amorphous gallium zinc oxide with an atomic Ga:Zn ratio of 1:5, O atom (bonded to 1 Ga and 3 Zn; 2.79 Å from the defect) at an O vacancy holding one H (charge -1; as H on metal; the missing O was bonded to 2 Ga and 1 Zn; nearest metals Ga at 1.4 Å, Ga at 1.6 Å, Zn at 1.7 Å, Zn at 3.2 Å and Zn at 3.3 Å) | r2SCAN (remark: not checked against measurements; a learned potential made the glass; it may ionize in a larger cell; metals trap two of the electrons, and in HSE06 such forms are almost never as stable as charge +1; without the cell's charged background, about 0.2 eV higher per unit of positive charge; with the core hole its sign may differ) | initial-state O 1s binding-energy shift (relative to its element's mean in the defect-free film): -0.17 eV | initial-state O 1s binding-energy shift (relative to the same atom without the defect): -0.22 eV
a-InGaZnO<sub>4</sub> (cooling rate 270 K/ps), O atom (bonded to 1 In, 1 Ga and 1 Zn; 2.98 Å from the defect) at interstitial H (charge +1; as a hydroxyl; nearest metals Zn at 2.6 Å, In at 2.6 Å, In at 2.7 Å, Zn at 2.9 Å and Ga at 3.2 Å) | r2SCAN (remark: not checked against measurements; a learned potential made the glass; includes a lasting rearrangement of the glass; without the cell's charged background, about 0.2 eV higher per unit of positive charge; with the core hole its sign may differ) | initial-state O 1s binding-energy shift (relative to its element's mean in the defect-free film): -0.09 eV | initial-state O 1s binding-energy shift (relative to the same atom without the defect): -0.06 eV
a-In–Ga–Zn–O with cation ratio In:Ga:Zn = 2:3:1, O atom (bonded to 2 In and 2 Ga; 2.60 Å from the defect) at an O vacancy with one H 5.5 Å away (charge +1; as H on metal; the missing O was bonded to 1 In and 2 Ga; the metals nearest to the vacant site are Ga at 1.8 Å, Ga at 2.1 Å, In at 2.3 Å, Ga at 2.8 Å and Ga at 3.3 Å) | r2SCAN (remark: not checked against measurements; a learned potential made the glass; without the cell's charged background, about 0.2 eV higher per unit of positive charge; with the core hole its sign may differ) | initial-state O 1s binding-energy shift (relative to its element's mean in the defect-free film): 0.74 eV | initial-state O 1s binding-energy shift (relative to the same atom without the defect): -0.02 eV
a-In–Ga–Zn–O with cation ratio In:Ga:Zn = 1:3:6, O atom (bonded to 1 In, 1 Ga and 1 Zn; 3.24 Å from the defect) at interstitial H (charge -1; as H on metal; nearest metals Zn at 1.6 Å, Zn at 1.8 Å, Zn at 2.6 Å, Ga at 2.9 Å and Ga at 3.4 Å) | r2SCAN (remark: not checked against measurements; a learned potential made the glass; usually not the lowest form at this charge; includes a lasting rearrangement of the glass; without the cell's charged background, about 0.2 eV higher per unit of positive charge; with the core hole its sign may differ) | initial-state O 1s binding-energy shift (relative to its element's mean in the defect-free film): -0.09 eV | initial-state O 1s binding-energy shift (relative to the same atom without the defect): -0.20 eV
a-In–Ga–Zn–O with cation ratio In:Ga:Zn = 1:4:1, O atom (bonded to 1 In, 1 Ga and 2 Zn; 3.88 Å from the defect) at interstitial H (charge +1; as a hydroxyl; nearest metals Ga at 2.4 Å, Zn at 2.5 Å, In at 2.6 Å, In at 2.8 Å and Zn at 3.4 Å) | r2SCAN (remark: not checked against measurements; a learned potential made the glass; without the cell's charged background, about 0.2 eV higher per unit of positive charge; with the core hole its sign may differ) | initial-state O 1s binding-energy shift (relative to its element's mean in the defect-free film): -0.13 eV | initial-state O 1s binding-energy shift (relative to the same atom without the defect): 0.24 eV
amorphous gallium zinc oxide with an atomic Ga:Zn ratio of 1:1, O atom (bonded to 3 Ga and 1 Zn; 3.47 Å from the defect) at an O vacancy (charge +2; the missing O was bonded to 2 Ga and 1 Zn; nearest metals Zn at 1.6 Å, Ga at 2.2 Å, Ga at 2.6 Å, Zn at 3.2 Å and Ga at 3.3 Å) | r2SCAN (remark: not checked against measurements; a learned potential made the glass; includes a lasting rearrangement of the glass; without the cell's charged background, about 0.2 eV higher per unit of positive charge; with the core hole its sign may differ) | initial-state O 1s binding-energy shift (relative to its element's mean in the defect-free film): 1.18 eV | initial-state O 1s binding-energy shift (relative to the same atom without the defect): -0.07 eV
amorphous In-Ga-Zn oxide (In:Ga:Zn = 2:1:3), O atom (bonded to 2 In and 2 Zn; 3.37 Å from the defect) at an O vacancy holding one H (charge -1; as H on metal; the missing O was bonded to 3 In; nearest metals In at 2.1 Å, In at 2.6 Å, In at 2.6 Å, Ga at 2.6 Å and Ga at 3.1 Å) | r2SCAN (remark: not checked against measurements; a learned potential made the glass; the structure isn't a minimum in HSE06; it may ionize in a larger cell; metals trap two of the electrons, and in HSE06 such forms are almost never as stable as charge +1; without the cell's charged background, about 0.2 eV higher per unit of positive charge; with the core hole its sign may differ) | initial-state O 1s binding-energy shift (relative to its element's mean in the defect-free film): -0.27 eV | initial-state O 1s binding-energy shift (relative to the same atom without the defect): -0.05 eV
amorphous indium zinc oxide with an atomic In:Zn ratio of 2:1, O atom (neighbours In at 2.04 Å (which has 6 O), In at 2.08 Å (5 O), In at 2.23 Å (3 O); 2.43 Å from the defect) at an O vacancy with one H 2.8 Å away (charge -1; as H on metal; the missing O was bonded to 3 In; the metals nearest to the vacant site are In at 1.4 Å, Zn at 2.0 Å, Zn at 2.4 Å, In at 2.5 Å and Zn at 3.2 Å) | r2SCAN (remark: not checked against measurements; a learned potential made the glass; the structure isn't a minimum in HSE06; it may ionize in a larger cell; metals trap two of the electrons, and in HSE06 such forms are almost never as stable as charge +1; without the cell's charged background, about 0.2 eV higher per unit of positive charge; with the core hole its sign may differ) | initial-state O 1s binding-energy shift (relative to its element's mean in the defect-free film): -0.08 eV | initial-state O 1s binding-energy shift (relative to the same atom without the defect): -0.50 eV
amorphous indium zinc oxide with an atomic In:Zn ratio of 1:1, O atom (bonded to 2 In and 2 Zn; 3.21 Å from the defect) at an O vacancy (charge +2; the missing O was bonded to 4 In; nearest metals In at 2.6 Å, In at 2.7 Å, In at 2.7 Å, In at 2.8 Å and Zn at 3.4 Å) | r2SCAN (remark: not checked against measurements; a learned potential made the glass; includes a lasting rearrangement of the glass; without the cell's charged background, about 0.2 eV higher per unit of positive charge; with the core hole its sign may differ) | initial-state O 1s binding-energy shift (relative to its element's mean in the defect-free film): 0.56 eV | initial-state O 1s binding-energy shift (relative to the same atom without the defect): 0.18 eV
amorphous gallium zinc oxide with an atomic Ga:Zn ratio of 5:1, O atom (bonded to 2 Ga and 1 Zn; 2.89 Å from the defect) at interstitial H (charge -1; as H on metal; nearest metals Ga at 1.5 Å, Ga at 2.7 Å, Ga at 2.8 Å, Ga at 3.2 Å and Zn at 3.4 Å) | r2SCAN (remark: not checked against measurements; a learned potential made the glass; usually not the lowest form at this charge; without the cell's charged background, about 0.2 eV higher per unit of positive charge; with the core hole its sign may differ) | initial-state O 1s binding-energy shift (relative to its element's mean in the defect-free film): 0.07 eV | initial-state O 1s binding-energy shift (relative to the same atom without the defect): 0.07 eV
amorphous gallium zinc oxide with an atomic Ga:Zn ratio of 1:2, O atom (bonded to 1 Ga and 2 Zn; 2.83 Å from the defect) at interstitial H (charge +1; as a hydroxyl; nearest metals Zn at 2.3 Å, Zn at 2.4 Å, Ga at 2.5 Å, Zn at 2.5 Å and Zn at 2.5 Å) | r2SCAN (remark: not checked against measurements; a learned potential made the glass; without the cell's charged background, about 0.2 eV higher per unit of positive charge; with the core hole its sign may differ) | initial-state O 1s binding-energy shift (relative to its element's mean in the defect-free film): -0.17 eV | initial-state O 1s binding-energy shift (relative to the same atom without the defect): 0.24 eV
amorphous indium zinc oxide with an atomic In:Zn ratio of 1:3, O atom (bonded to 1 In and 3 Zn; 2.80 Å from the defect) at interstitial H (charge +1; as a hydroxyl; nearest metals Zn at 2.3 Å, Zn at 2.4 Å, In at 2.7 Å, Zn at 2.9 Å and Zn at 3.2 Å) | r2SCAN (remark: not checked against measurements; a learned potential made the glass; includes a lasting rearrangement of the glass; without the cell's charged background, about 0.2 eV higher per unit of positive charge; with the core hole its sign may differ) | initial-state O 1s binding-energy shift (relative to its element's mean in the defect-free film): -0.37 eV | initial-state O 1s binding-energy shift (relative to the same atom without the defect): 0.02 eV